| formula | case | functional | remark | N self-force constant along the softest principal axis [eV/Å²] | on-site force constant of N along the intermediate principal axis [eV/Å²] | on-site IFC of N (stiffest axis) [eV/Å²] |
|---|---|---|---|---|---|---|
| ZnO | point defect N<sub>O</sub>, charge +1, 2 unpaired electrons | HSE06 | from a small supercell, whose images affect the defect strongly | 4.7 | 5.1 | 8.2 |